MnFePt3Ni3 in C2/m by DFT (LDA) -> net magnetization 1.16 μB/atom